First-principles data

crystal & symmetry & theory & V/N [Å^3/atom] \\
\hline
ZrSe2 & P21/c & DFT-PBEsol & 22.6 \\